FeSi-type chromium monosilicide by DFT-PBEsol -> G-modulus 135 GPa, modulus of elasticity 336 GPa [measured: Young's modulus = 269.78 GPa]